Calculated properties

Within GGA-PBEsol, monolayer AlGaSe₂Te in the α-In₂Se₃ structure (bottom to top: Se-Al-Te-Ga-Se) (reversed form, fourfold metal above, in the cell of the polar form with fourfold metal below) (remark: not checked against measurements; the polar form is unstable) is found to have a V(top vacuum) − V(bottom vacuum) of 1.296 V. polar α-In₂Se₃-type monolayer In₂S₃ covered with a monolayer of ZrSe₂ (1x1 on 1x1, misfit strain in the polar layer, its P away from ZrSe₂, 6-coordinate side at the interface) was studied in rev-vdW-DF2 (remark: not checked against measurements; rough, as the gap is nearly or fully closed), where its V(top vacuum) − V(bottom vacuum) equals -1.359 V. monolayer GaInSe₂Te in the α-In₂Se₃ structure (bottom to top: Se-Ga-Te-In-Se) (reversed form, fourfold metal above, in the cell of the polar form with fourfold metal below) was studied in r²SCAN (remark: not checked against measurements), where its V(top vacuum) − V(bottom vacuum) equals 1.023 V.